Calculated properties

r2SCAN gives LiAsO3 [C2/c] a phonon free energy F_ph(50 K) of 77 meV/atom, a phonon free energy F_ph(100 K) of 75 meV/atom, a phonon free energy F_ph(200 K) of 67 meV/atom, a phonon free energy F_ph(298 K) of 52 meV/atom, a phonon free energy F_ph(600 K) of -29 meV/atom and a phonon free energy F_ph(1000 K) of -190 meV/atom.
r2SCAN+U gives MnGaIrO6 [C2/c] a phonon free energy F_ph(50 K) of 72 meV/atom, a phonon free energy F_ph(100 K) of 71 meV/atom, a phonon free energy F_ph(200 K) of 63 meV/atom, a phonon free energy F_ph(298 K) of 49 meV/atom, a phonon free energy F_ph(600 K) of -28 meV/atom and a phonon free energy F_ph(1000 K) of -186 meV/atom.
r2SCAN predicts that Ti6CN2 [P42/mnm] has a phonon free energy F_ph(50 K) of 67 meV/atom, a phonon free energy F_ph(100 K) of 67 meV/atom, a phonon free energy F_ph(200 K) of 60 meV/atom, a phonon free energy F_ph(298 K) of 46 meV/atom, a phonon free energy F_ph(600 K) of -34 meV/atom and a phonon free energy F_ph(1000 K) of -195 meV/atom.
r2SCAN+U predicts that Mn3Cr2Si3O12 [Ia-3d] has a phonon free energy F_ph(50 K) of 82 meV/atom, a phonon free energy F_ph(100 K) of 81 meV/atom, a phonon free energy F_ph(200 K) of 75 meV/atom, a phonon free energy F_ph(298 K) of 61 meV/atom, a phonon free energy F_ph(600 K) of -12 meV/atom and a phonon free energy F_ph(1000 K) of -161 meV/atom.
r2SCAN+rVV10 gives ordered BaTe0.5Se0.5 [R-3m] a phonon free energy F_ph(50 K) of 15 meV/atom, a phonon free energy F_ph(100 K) of 7 meV/atom, a phonon free energy F_ph(200 K) of -25 meV/atom, a phonon free energy F_ph(298 K) of -68 meV/atom, a phonon free energy F_ph(600 K) of -247 meV/atom and a phonon free energy F_ph(1000 K) of -544 meV/atom.
r2SCAN predicts that FePS [P21/c] has a phonon free energy F_ph(50 K) of 63 meV/atom, a phonon free energy F_ph(100 K) of 62 meV/atom, a phonon free energy F_ph(200 K) of 56 meV/atom, a phonon free energy F_ph(298 K) of 43 meV/atom, a phonon free energy F_ph(600 K) of -35 meV/atom and a phonon free energy F_ph(1000 K) of -196 meV/atom.
r2SCAN predicts that Y3Al5S12 [Ia-3d] has a phonon free energy F_ph(50 K) of 46 meV/atom, a phonon free energy F_ph(100 K) of 44 meV/atom, a phonon free energy F_ph(200 K) of 32 meV/atom, a phonon free energy F_ph(298 K) of 10 meV/atom, a phonon free energy F_ph(600 K) of -96 meV/atom and a phonon free energy F_ph(1000 K) of -295 meV/atom.
r2SCAN predicts that ThTi2O6 [C2/c] has a phonon free energy F_ph(50 K) of 68 meV/atom, a phonon free energy F_ph(100 K) of 66 meV/atom, a phonon free energy F_ph(200 K) of 58 meV/atom, a phonon free energy F_ph(298 K) of 42 meV/atom, a phonon free energy F_ph(600 K) of -42 meV/atom and a phonon free energy F_ph(1000 K) of -209 meV/atom.